Formula  Space group  Case  Method  Density of electronic states g(E) within roughly 0.4 eV on either side of the Fermi level [states/eV per atom]
Ti2Co3NiAl10  No. 38  -0.8% strain applied along the [010] axis  r²SCAN+rVV10  0.408